Simulation summary

[r2SCAN+D3(BJ)] monoclinic W2VS3Se3 (Cm), +1.5% isotropic strain within the (100) plane: density of states within about 0.2 eV of the Fermi energy = 0.363 states/eV per atom, E_strain = 3.191 meV atom⁻¹, average in-plane stress (σxx + σyy)/2 (tensile > 0) = 1.856 GPa